Calculated properties

La3Cu3As4 (I-43d) was studied in HSE06, where its computed smallest direct gap equals 0.93 eV.
Ca4As2Se (I-42d, tetragonal) was studied in HSE06, where its computed smallest direct gap equals 2.40 eV and its computed fundamental gap including spin–orbit effects equals 2.31 eV.
Within HSE06, AlOF (Pnma, orthorhombic) is found to have a computed smallest direct gap of 7.32 eV.
Ca3Ag6As4S12 (R3) was studied in HSE06, where its computed smallest direct gap equals 3.37 eV.
Within r2SCAN+U, MoSi2O7 (Cc, monoclinic) is found to have a computed smallest direct gap of 3.96 eV and a computed fundamental gap including spin–orbit effects of 3.95 eV.
Within HSE06, Cr2TiO8 (P213) is found to have a computed smallest direct gap of 3.27 eV.
Within r2SCAN+U+rVV10, FeMoO4 (P-1) is found to have a computed smallest direct gap of 1.86 eV.
Rb3As2Br9 (P-3m1, trigonal) was studied in HSE06, where its computed smallest direct gap equals 2.44 eV.
Within HSE06, Bi2TeS2 (P321, trigonal) is found to have a computed smallest direct gap of 1.35 eV.
Experimentally, SnO2 (tetragonal, P42/mnm) has a band gap of 3.6 eV. SnO2 (P-3m1) was studied in r2SCAN+rVV10, where its computed smallest direct gap equals 2.58 eV.
Within HSE06, PbGe2O6 (P-31m, trigonal) is found to have a computed smallest direct gap of 1.74 eV and a computed fundamental gap including spin–orbit effects of 1.68 eV.
Within HSE06, Li13Zn4N7 (R3m, rhombohedral) is found to have a computed smallest direct gap of 1.37 eV.
Within HSE06, Cu2MgTiO4 (Pmn21) is found to have a computed smallest direct gap of 2.50 eV.
AgVF6 (C2/m, monoclinic) was studied in r2SCANh, where its computed smallest direct gap equals 1.95 eV, its ρ equals 3.91 g/cm3 and its energy relative to competing phases equals 7 meV/atom.
perovskite YGaO3 (Pnma, orthorhombic) was studied in r2SCANh, where its computed smallest direct gap equals 5.80 eV, its ρ equals 6.30 g/cm3 and its energy relative to competing phases equals 30 meV/atom.
Within HSE06, RbTaI2Br4 (Ama2, orthorhombic) is found to have a computed smallest direct gap of 1.86 eV and a computed fundamental gap including spin–orbit effects of 1.67 eV.